Q: What does r²SCAN on r²SCAN+rVV10 geometries give for intact adsorbed iPrOH on amorphous InGaZnO4 with 6.9 OH per nm² (coverage 0.86 per nm²) (remark: one small patch, and a learned potential made the glass; the surface is metastable, as it has a lower form)?
A: The adsorbate-induced vacuum level shift relative to the adsorbate-free surface is -0.44 eV.

Q: What does LAK on r²SCAN geometries give for a Zn atom (bonded to 4 O at 1.92 to 2.14 Å) in amorphous InGaZnO_x (In/Ga/Zn molar ratio 3/1/2) (quenched, defect-free, sample ID 5) (remark: such values missed their lab check; a learned potential made the glass)?
A: The ⁶⁷Zn C_Q is 27.4 MHz.

Task: estimate the r2SCAN meta-GGA result for the Ti_Ga–O_i complex in monoclinic gallium oxide (global-minimum configuration found for each charge state) (remark: not checked against measurements).
Answer: trace of the relaxation volume tensor for q = -1, E_F at the VBM 12.7 Å³, relaxation volume ΔV_rel of the -1 charge state, Fermi energy at the conduction band edge 5.4 Å³, strain derivative of the defect formation energy, dE_f/dε, for biaxial tension in the (001) plane, q = -1, E_F at the VBM -209 meV/% and strain derivative of the defect formation energy under uniaxial tension along [100], charge state -1, Fermi level at the VBM -25 meV/%

Q: What does RPBE//r²SCAN+rVV10 give for the etch step (*O)3Si(OH) + HF(g) + H2O(g) → (*O)2SiF(OH) + *OH + H2O(g) (HF breaking the Si-O back bond, with H2O as the proton's relay) on amorphous SiO2 with 1.4 free OH per nm² (at the Si that starts bonded to O at 1.62, O at 1.63, O at 1.65 and O at 1.66 Å, whose 1.66 Å bond breaks, 1.45 nm² cell) (remark: not checked against measurements; a lower adsorbed state, with the proton already passed, may exist; one patch of a glass that a learned potential made; one site of one small amorphous model; the surface is metastable, as it has a lower form)?
A: The ΔE_ads of the co-adsorbed reactant pair (negative if favorable) is -0.51 eV.

Task: estimate the r²SCAN+rVV10//rev-vdW-DF2 result for SiCl2F2(ads) → SiCl2F(ads) + F(ads) on Si-terminated Mo5Si3(110) (remark: not checked against measurements).
Answer: energy of reaction with all species adsorbed separately -0.52 eV

Q: What does transition-state theory on r²SCAN+rVV10 give for the reaction O-H* + HfCl4 → O-HfCl3* + HCl at a full inhibitor layer of HCOOH (bound by HCOOH + OH* → CHO2* + H2O; 6.7 per nm²), less one molecule per cell, on amorphous HfO2 with 6.7 OH per 100 Å² of surface (cell footprint 1.19 nm², gas pressure set to 10 Pa) (remark: not checked against measurements; from a constrained structure, not a true saddle; one patch of a glass that a learned potential made; other bonds change too; with estimated vibrations)?
A: The log10 of the net rate per site in s⁻¹ at 150 °C, ignoring competing reactions is -13.4, the log10 of the net rate per site in s⁻¹ at 250 °C, ignoring competing reactions is -9.8 and the log10 of the net rate per site in s⁻¹ at 350 °C, ignoring competing reactions is -8.4.

Task: estimate the r2SCAN meta-GGA result for O interstitial near the amorphous Al2O3/amorphous InGa3Zn2O8 interface (6.4 Å into the amorphous InGa3Zn2O8 from interface 2, bonded to 1 O at charge +2, bonded to 1 Ga + 2 In + 1 Zn at charge -2) (remark: one site in one model; a metastable level in HSE06; the glass itself may hold the carrier; the defect moves or rebonds away from this site; the same calculation in HSE06 missed its lab check).
Answer: (0/-1) charge transition level above the VBM of amorphous InGa3Zn2O8 0.92 eV and (-1/-2) charge transition level above the VBM of amorphous InGa3Zn2O8 0.31 eV

Task: estimate the r²SCAN-D4//ωB97X-D3(BJ) result for the dissociation of SnClBr3 into SnBr3 and Cl in the gas phase (remark: not checked against measurements).
Answer: bond dissociation energy D_0 3.39 eV

Q: What does DFT-LDA give for an anatase cell of 8 TiO2 units with beryllium replacing 1 of the titanium atoms and 2 H in the interstices (energetically most favorable arrangement found, stress-free cell (P1), referred to ideal anatase axes with a ≤ b, mechanically clamped single-domain response at 0 K) (remark: the same calculation in r2SCAN+rVV10 missed its lab check)?
A: The dielectric constant along b between fields of ±1 MV/cm is 41.9, the induced polarization along b at 1 MV/cm (stiffer sense) is 3.61 μC/cm2, the energy stored per unit volume in a 1 MV/cm field along the stiffer of the ±b directions is 1.79 J/cm³, the field-induced polarization at 1 MV/cm along b in the softer sense is 3.63 μC/cm2 and the energy storage density at 1 MV/cm along b, in the softer direction is 1.81 J/cm³.

Q: What does LAK + Landauer transport give for Cl at the symmetric Σ3 (111)[1-10] tilt GB in body-centered cubic Mo (occupying Mo lattice sites, 2.91 solutes per nm²) (remark: the same calculation in r2SCAN missed its lab check on pure metals' clean boundaries; the solute changed the boundary's structure; may not be converged)?
A: The added area-specific resistance vs. the undoped boundary is 0.248 fΩ m², the RA product is 1.06 fΩ m², the electron reflection coefficient R (mean) is 55.1 % and the Landauer conductance per unit area is 0.5220 ×10¹⁵ S/m².

Q: What does r²SCAN+rVV10 give for a surface Ti atom (bonded to 8 Si, and to O of the adsorbate; 0.2 Å above the adsorbate-free surface's top heavy atom) beside intact adsorbed OH on pristine (001) facet of C54-type TiSi2 (0.64 nm⁻² coverage) (remark: the thin slab distorts; the surface is metastable, as it has a lower form)?
A: The shortest Ti–Si bond is 2.65 Å, the d_max(Ti–Si) is 2.98 Å and the d(Ti–O_ads) is 1.82 Å.

Q: What does LC-ωPBE-D3(BJ)/SMD//B3LYP-D4 give for the aqueous reaction H3PO4 + [In(OH)3(NH2)]⁻ → NH3 + [P(O)(OH)2(OIn(OH)3)]⁻ (undissociated solutes at 1 mol L⁻¹ in pure water, no explicit solvent molecules) (remark: checked against only a few measurements)?
A: The reaction free energy at 25 °C is -115.3 kJ mol⁻¹.

Task: estimate the DFT-LDA result for Mg/Ta co-substituted wurtzite AlN with cation-site fractions of 16.7% Mg and 8.33% Ta ((0001) thin film under 0% biaxial strain, one quasirandom Al36Mg8Ta4N48 supercell) (remark: the same calculation in r2SCAN+rVV10 missed its lab check).
Answer: thickness coupling coefficient kt² 13.3 %

Task: estimate the r²SCAN ΔSCF on r²SCAN+rVV10 geometries result for an N atom (bonded to 2 C and Si) of intact adsorbed SiH2(NMe2)2 on clean NiSi(010) slab (Miller indices referred to the Pnma cell with b shortest) (0.89 nm⁻² coverage) (remark: not checked against measurements; the thin slab distorts; the surface is metastable, as it has a lower form).
Answer: initial-state part of the N 1s shift (relative to N bonded to 2 C and Si in gaseous SiH2(NMe2)2, after adding the adsorbate-free surface's work function) 1.78 eV

Q: What does r²SCAN+rVV10 give for a Cl atom (bonded to Si, and to Rh of the surface; one of 3 alike) of intact adsorbed SiCl4 on adsorbate-free Rh (111) facet (1.01 nm⁻² coverage) (remark: at best metastable, as a reacted form is lower)?
A: The Cl–Si bond length is 2.03 Å, the length of the Cl-Rh bond to the substrate is 2.77 Å and the height above the topmost non-hydrogen atom of the adsorbate-free surface is 2.8 Å.

Q: What does r2SCAN meta-GGA give for N on O's site in amorphous In-Ga-Zn oxide (In:Ga:Zn = 1:3:2) (at an O site originally bonded to Ga at 1.79 Å, Zn at 1.94 Å, Zn at 2.10 Å, In at 2.41 Å, Fermi level at the conduction band minimum, against ½N2 and ½O2) (remark: a learned potential made the glass; not checked against measurements, and a related check on crystals missed; one site in one model)?
A: The defect formation energy E^f[X^q] for q = -1 is 4.08 eV.